Computed values

With transition-state theory on rev-vdW-DF2//r²SCAN+rVV10, we obtain for the reaction MoCl5 → MoCl4* + Cl* at a full inhibitor layer of aniline (bound by aniline → C6H6N* + ½ H2; 2.7 per nm²) on clean tungsten (110) surface (1.48 nm² supercell, gas pressure 10 Pa) (remark: not checked against measurements; from a constrained structure, not a true saddle; its electronic state is in doubt; other bonds change too; the inhibitors move aside, over an unknown barrier; the product can fall back, so it assumes a further step that takes 1 s; with estimated vibrations) a log10 of the net turnover frequency in s⁻¹ at 250 °C, neglecting competing reactions of -0.8, a log10 of the net turnover frequency in s⁻¹ at 400 °C, neglecting competing reactions of -0.4 and a log10 of the net turnover frequency in s⁻¹ at 550 °C, neglecting competing reactions of -0.1. With transition-state theory on ωB97M-V//r²SCAN+rVV10, we obtain for the reaction O-[C3H9Si]* + Ir(MeCp)(chd) → O-Ir(chd)* + [C3H9Si]MeCp (Ir(MeCp)(chd) = (1,3-cyclohexadiene)(methylcyclopentadienyl)iridium) at a full inhibitor layer of (dimethylamino)trimethylsilane (bound by SiMe3(NMe2) + H* → SiC3H9* + C2H7N; 2.8 per nm²), less one molecule per cell, on amorphous SiO2 with 4.1 OH per nm² (1.45 nm² cell, gas at 10 Pa) (remark: not checked against measurements; from a constrained structure, not a true saddle; one patch of a glass that a learned potential made; the final products' energy is unknown; the slab has a lower form; with estimated vibrations) a log10 of the net turnover frequency in s⁻¹ at 150 °C, neglecting competing reactions of -34.3, a log10 of the net turnover frequency in s⁻¹ at 250 °C, neglecting competing reactions of -28.1 and a log10 of the net turnover frequency in s⁻¹ at 350 °C, neglecting competing reactions of -23.9. Calculations on the reaction HfCp(NMe2)3 → Hf(C5H5)(NMe2)2* + NMe2* (HfCp(NMe2)3 = (cyclopentadienyl)tris(dimethylamido)hafnium) at a full inhibitor layer of thiophene (bound by thiophene → C4H3S* + ½ H2; 4.7 per nm²) on clean copper (111) surface (1.48 nm² supercell, gas pressure 10 Pa) with transition-state theory on optB88-vdW//r²SCAN+rVV10 (remark: not checked against measurements; from a constrained structure, not a true saddle; the final products' energy is unknown; the inhibitors move aside, over an unknown barrier; with estimated vibrations) yield a log10 of the net turnover frequency in s⁻¹ at 150 °C, neglecting competing reactions of -39.1, a log10 of the net turnover frequency in s⁻¹ at 250 °C, neglecting competing reactions of -32.7 and a log10 of the net turnover frequency in s⁻¹ at 350 °C, neglecting competing reactions of -28.3. With transition-state theory on rev-vdW-DF2//r²SCAN+rVV10, we obtain for the reaction Co(iPr-amd)2 → C16H33CoN4* + H* (by C-H scission; Co(iPr-amd)2 = bis(N,N'-diisopropylacetamidinato)cobalt) on clean ruthenium (0001) surface (1.57 nm² supercell, gas pressure 10 Pa) (remark: this method missed its lab check on sticking probabilities; assumes that the H is carried off; the adsorbed molecule has a nearly broken bond) a log10 of the net turnover frequency in s⁻¹ at 150 °C, neglecting competing reactions of 4.1, a log10 of the net turnover frequency in s⁻¹ at 250 °C, neglecting competing reactions of 4.1, a log10 of the net turnover frequency in s⁻¹ at 350 °C, neglecting competing reactions of 4.1 and a log10 of the net turnover frequency in s⁻¹ at 450 °C, neglecting competing reactions of 4.0. With transition-state theory on rev-vdW-DF2//r²SCAN+rVV10, we obtain for the reaction O-H* + HfCl4 → O-HfCl3* + HCl at a full inhibitor layer of p-toluidine (bound by toluidine + OH* → C7H8N* + H2O; 4.2 per nm²) on amorphous HfO2 with 6.7 OH/nm² (1.19 nm² supercell, gas pressure 10 Pa) (remark: not checked against measurements; an unconfirmed saddle; one patch of a glass that a learned potential made; other bonds change too; with estimated vibrations) a log10 of the net turnover frequency in s⁻¹ at 150 °C, neglecting competing reactions of -20.7, a log10 of the net turnover frequency in s⁻¹ at 250 °C, neglecting competing reactions of -17.0 and a log10 of the net turnover frequency in s⁻¹ at 350 °C, neglecting competing reactions of -14.4. Calculations on the reaction [C6H5N]H* + MoO2(acac)2 → [C6H5N]MoO2(acac)* + Hacac (MoO2(acac)2 = bis(acetylacetonato)dioxomolybdenum) at a full inhibitor layer of aniline (bound by aniline → C6H6N* + ½ H2; 4.5 per nm²), less one molecule per cell, on TiN (100), bare (1.78 nm² supercell, gas pressure 10 Pa) with transition-state theory on optB88-vdW//r²SCAN+rVV10 (remark: not checked against measurements; from a constrained structure, not a true saddle; its electronic state is in doubt; the top may be a constrained point on the way into the layer; with estimated vibrations) yield a log10 of the net turnover frequency in s⁻¹ at 150 °C, neglecting competing reactions of 2.5, a log10 of the net turnover frequency in s⁻¹ at 250 °C, neglecting competing reactions of 1.5 and a log10 of the net turnover frequency in s⁻¹ at 350 °C, neglecting competing reactions of 0.8. With transition-state theory on r²SCAN+rVV10, we obtain for the reaction O-H* + WOCl4 → O-WOCl3* + HCl at a full inhibitor layer of aniline (bound by aniline + OH* → C6H6N* + H2O; 4.5 per nm²), less one molecule per cell, on amorphous Al2O3 with 7.2 OH per nm² (1.11 nm² cell, gas at 10 Pa) (remark: not checked against measurements; from a constrained structure, not a true saddle; one patch of a glass that a learned potential made; the slab has a lower form; the true top may be higher; with estimated vibrations) a log10 of the net turnover frequency in s⁻¹ at 250 °C, neglecting competing reactions of -13.4, a log10 of the net turnover frequency in s⁻¹ at 400 °C, neglecting competing reactions of -10.6 and a log10 of the net turnover frequency in s⁻¹ at 550 °C, neglecting competing reactions of -8.8.